Simulation summary

amorphous HfO2 with 6.7 OH per nm², then modified (added HCl: 5.0 per nm²), recoil ejection of HfCl2 from the surface, kick away from the surface along its normal, on HfCl2 as a whole, 4 Hf-O and 1 Hf-Cl anchoring bonds, Hf 1.85 Å below the topmost atom, 1.19 nm² cell, 0 K; r²SCAN (remark: not checked against measurements; a learned potential made the glass); rigid separation energy of neutral HfCl2 from the surface (no atoms relaxed) 16.00 eV